Calculated properties

SiC in F-43m, Nb on Si's site at the Si core of the 90° Shockley partial, Burgers vector 1/6⟨112⟩, line along ⟨110⟩, glide plane (111), core structure: glide set, with the double-period reconstruction, one defect per 12.3 Å of line; r2SCAN (remark: this method missed its lab check in Si); defect–dislocation interaction energy at defect charge q = +1, with attraction counted as positive: 0.96 eV